compound & symmetry & theory & energy separation between the two highest valence bands [eV] \\
\hline
CaSn4Te5 & I4/mmm & r2SCAN+rVV10 & 0.19 \\
tetragonal perovskite NaTaO3 & - & r2SCAN & 0.00 \\
TlYMgBr6 & P-31c & r2SCAN+rVV10 & 0.42 \\
BaAgNbSe4 & P21/m & r2SCAN+rVV10 & 0.04 \\
CaAl2Si3O10 & Cc & r2SCAN & 0.00 \\
Rb6IBr2Cl3 & C2/m & r2SCAN+rVV10 & 0.19 \\
Rb2PbThSe4 & P2/m & r2SCAN+rVV10 & 0.49 \\
Cd3AsIBr2 & Pm & r2SCAN+rVV10 & 0.34 \\